DFT results

We ran PBEsol on Ni₄PtFeMn₄(110) (P4/m, No. 83) (9.4 Å film) and found that its work function is 4.04 eV.
When the (101) surface of PdAuAl4 (P4/mmm) (3.4 Å film) is calculated with optB88-vdW (remark: doubtful), the work function is 4.40 eV.
When the (10-10) surface of Y2ZrZn3 (P-3m1) (16.8 Å film) is calculated with AM05, the work function is 2.26 eV.
When Cu₅Pd₄(110) (I4/mmm, No. 139) (22.6 Å film) is calculated with BEEF-vdW, the work function is 4.97 eV.
We ran LDA on Al₁₂Ti(001) (Im-3, No. 204) (11.4 Å film) and found that its work function is 4.34 eV.
We ran vdW-DF3-opt2 on Sn₃CuAu₂(11-20) (P6₃22, No. 182) (11.1 Å film) and found that its work function is 4.56 eV.
When a (111)-oriented slab of WNb (about 7 Å thick, with Mo for the outermost Nb) is calculated with HSE06, the work function is 4.27 eV.
We ran HSE12s on PdBaGe₃(100) (I4mm, No. 107) (4.5 Å film) (remark: doubtful) and found that its work function is 3.68 eV.
We ran HSE06 on MoTa₄(100) (I4/m, No. 87) (10.9 Å film) and found that its work function is 4.03 eV.
When Rh₂SrAs₂(101) (I4/mmm, No. 139) (7.6 Å film) is calculated with r2SCAN, the work function is 4.01 eV.
When NiCo₄(110) (I4/m, No. 87) (3.9 Å film) is calculated with vdW-DF-C09, the work function is 3.95 eV.
When Co₃RuLa₂(10-10) (P6₃/mmc, No. 194) (13.3 Å film) is calculated with HSE06 (remark: doubtful), the work function is 2.31 eV.
When Au₂La(110) (Imma, No. 74) (9.8 Å film) is calculated with r²SCAN+D3(BJ)+SOC, the work function is 3.38 eV.
When the (100) surface of NiFe (P4/nmm) (3.7 Å film) is calculated with vdW-DF-cx, the work function is 4.08 eV.
We ran PBEsol on the (11-20) surface of MnFeCoNi (P3m1) (4.9 Å film) (remark: doubtful: the cells may differ in a second way, such as a distortion that only some of them made, so their differences needn't come from the stated change) and found that its work function is 4.18 eV.
We ran PBEsol on PdCo₄Mn(110) (P2/m, No. 10) (6.6 Å film) and found that its work function is 4.56 eV.
We ran PBEsol on CuRh(001) (I4₁/amd, No. 141) (11.1 Å film) and found that its work function is 5.11 eV.
We ran HISS on the (11-20) surface of Ti2Cr2C3N (R-3m) (4.4 Å film) and found that its work function is 4.27 eV.
When beta-magnesium silicide(311) (5.7 Å film) is calculated with r2SCAN, the work function is 4.35 eV.
We ran HISS on Ti₃C₂O(010) (C2/m, No. 12) (13.6 Å film) and found that its work function is 2.92 eV.
When Nb₄GeC₂Sb(11-20) (P-6m2, No. 187) (4.9 Å film) is calculated with HSE06, the work function is 4.02 eV.
We ran PBEsol on V₂AlTiC₄(010) (C2/m, No. 12) (5.9 Å film) and found that its work function is 4.30 eV.
When CoIrSrB₂(100) (I-4m2, No. 119) (5.6 Å film) is calculated with HSE06, the work function is 3.80 eV.
When the (001) surface of TiAgIn (C2/m) (9.6 Å film) is calculated with PBEsol (remark: doubtful: a label or description may not fit the structure that was computed), the work function is 4.41 eV.
We ran r2SCAN on NiPd₂Sb₆(10-10) (P-31m, No. 162) (11.4 Å film) and found that its work function is 4.68 eV.
When W₃Ta(010) (Immm, No. 71) (9.0 Å film) is calculated with rMS-RPBEl, the work function is 4.56 eV.
When the (110) surface of CoGa2Al6 (Immm) (13.5 Å film) is calculated with HSE06, the work function is 4.23 eV.
We ran HSE06 on AgCo(11-20) (P3m1, No. 156) (5.4 Å film) (remark: doubtful: the cells may be in different spin or electronic states, so their differences needn't come from the stated change) and found that its work function is 4.07 eV.
We ran r2SCAN on Rh₃Ti₂(001) (I4/mmm, No. 139) (14.9 Å film) and found that its work function is 4.23 eV.
When a (100) film of HfTi2Al2 (about 7 Å thick (on the ordered crystal's own axes)) is calculated with HSE06, the work function is 3.94 eV.
We ran PBEsol on the (001) surface of Ag3TeS3 (P21/m) (8.1 Å film) and found that its work function is 4.88 eV.
We ran PBEsol on Cu₃Ni₃Ti₂(10-10) (R32, No. 155) (3.9 Å film) and found that its work function is 4.12 eV.